First-principles data

DFT-HSE06 predicts that IInS4Sb2 (C2/m) has a calculated bandgap energy of 1.4 eV.
DD-RSH-CAM with spin-orbit coupling predicts that Ga3Mg3N5 (P2/m) has a calculated Eg^dir − Eg (DD-RSH-CAM) of 0.00 eV.
DFT-r2SCAN predicts that CoMnRhSi (P4/nmm) has a formation energy of -0.6 eV per atom.
DFT-r2SCAN gives GeHgS4Zn (I-4) a shear modulus G of 21 GPa and a Young's modulus of 54 GPa.
DFT-r2SCAN gives TmHF2 (Pnma) a mass density of 7.60 g/cm³.
r2SCAN, quasi-harmonic to first order predicts that Al2MgNi (Cmcm) has a r2SCAN-calculated average linear thermal expansivity at T = 300 K of 13.3 ppm/°C, an average linear thermal expansion coefficient from 300 to 1000 K calculated with r2SCAN of 14.4 ppm/°C, a mode-averaged Grüneisen parameter at 300 K calculated with the r²SCAN functional of 1.51 and an αV BT (300 K, r²SCAN) of 3.64 MPa/K.
r2SCAN+U gives wolframite-type scandium tantalate (no spin) a shear modulus G of 79.3 GPa and a Young's modulus of 209 GPa.
DD-r2SCANH with spin-orbit coupling predicts that hafnium molybdate (P-3m1) has a smallest vertical gap relative to the band gap Eg, both from DD-r2SCANH of 0.07 eV.
Boltzmann equation in PET-MAD, on a structure that the potential relaxed and DFT didn't gives Co4Ge3Sn3Te6 (R-3) (temperature: 300) a mean lattice thermal conductivity κL at 300 K (BTE, machine learning potential) of 2.99 W/mK, a highest principal lattice thermal conductivity at 300 K from the Peierls–Boltzmann equation with a machine-learned force field of 3.38 W/mK, a min. principal κL (300 K, BTE, MLIP) of 2.80 W/mK, a lattice thermal conductivity anisotropy ratio κ_max/κ_min at 300 K (BTE, machine-learned potential) of 1.21, a κL,avg (300 K, isotopically pure, BTE, MLIP) of 3.05 W/mK and a mean frequency-normalised phonon linewidth at 300 K from MLIP-based Boltzmann transport of 0.84 %.
DFT-r2SCAN gives Hf2Zr3AlSi2N (C2/c) a shear modulus G of 99 GPa and a Young's modulus of 243 GPa.
DFT-r2SCAN gives the (311) surface of GeMg6O8 (Fm-3m) (remark: may be polar) a surface energy γ of 2.2 J/m².
DFT-r2SCAN gives AlGePd (Amm2) a formation energy of -0.3 eV per atom.
r2SCAN+D4 predicts that AuSbTe4 (P-3m1) has a mean atomic volume of 29 Å³ per atom.
DFT-r2SCAN gives the (10-11) surface of BeN2Ta (P63mc) a surface energy γ of 1.6 J/m².
DFT-HSE06 predicts that Br12I2Pt7 (Cmce) has a calculated bandgap energy of 0.6 eV.
DFT-r2SCAN predicts that Ag2Al7 (P-31m) has a shear modulus G of 38 GPa and a Young's modulus of 100 GPa.